## Ag1 Pd5 Sn3 (P6₃/mcm, hexagonal), (10-10) surface plane, 13.7 Å thick layer
HSE06 hybrid DFT results
remark: doubtful: it includes the strain energy of another functional's geometry
specific surface energy: 1.02 J m-2

## Ga1 N1 O1 Zn1 (Pmc2₁, orthorhombic), (010) surface plane, 5.6 Å thick layer
LAK results
remark: doubtful: it includes the strain energy of another functional's geometry
specific surface energy: 1.41 J m-2

## Co4 Cu1 (R-3m, rhombohedral), (0001) surface plane, 10.1 Å thick layer
MEAM (force field) results
specific surface energy: 2.09 J m-2

## rammelsbergite (NiAs2) (Pnnm), (100) surface, 9.5 Å film
DFT (PBEsol) results
specific surface energy: 1.46 J m-2

## Bi1 Cu1 Mn1 Se3 (P2₁/m, monoclinic), (010) surface plane, 5.9 Å thick layer
r2SCAN meta-GGA results
remark: not the ground state
specific surface energy: 0.46 J m-2

## Na4CdAs2 (R-3m), (11-20) surface, 12.8 Å film
HISS results
remark: doubtful: it includes the strain energy of another functional's geometry
specific surface energy: 0.38 J m-2

## C3 La2 Mo2 (C2/m, monoclinic), (010) surface plane, 6.9 Å thick layer
DFT (PBEsol) results
specific surface energy: 1.79 J m-2

## YScTe (P4/nmm), (100) surface, 8.4 Å film
HSE06 hybrid DFT results
remark: doubtful: it includes the strain energy of another functional's geometry
specific surface energy: 0.85 J m-2

## MnCu4S5 (I-4), (100) surface, 16.2 Å film
vdW-DF2 results
remark: doubtful: it includes the strain energy of another functional's geometry
specific surface energy: 0.85 J m-2

## Au1 Ba4 Rh2 Zn1 (P-6m2, hexagonal), (11-20) surface plane, 9.0 Å thick layer
DFT-LDA results
remark: doubtful: it includes the strain energy of another functional's geometry
specific surface energy: 0.81 J m-2

## Mo1 Ta7 (I4/mmm, tetragonal), (100) surface plane, 11.5 Å thick layer
TM results
remark: doubtful: it includes the strain energy of another functional's geometry
specific surface energy: 2.90 J m-2

## PbPo (Fm-3m), (001) surface, 13.1 Å film
DFT (PBEsol) results
specific surface energy: 0.19 J m-2